Crystal	Symmetry	Functional	Formation energy [eV/atom]
Sm2Pd2Cd	P4/mbm	r2SCAN	-0.81
IrMgBa2O6	Fm-3m	r2SCAN	-2.31
Al2InNaS4	P4/mcc	r2SCAN	-1.19
Bi2Ag3Ba3Sb	P-6m2	HSE06	-0.83
Lu2TlPb2	P4/mbm	r2SCAN	-0.25
PdBi2O4	P4/ncc	r2SCAN+rVV10	-1.15
Ru4ReTa5	R-3m	PBE	-0.32
K8Ge3V13O40	P1	r2SCAN+U	-2.35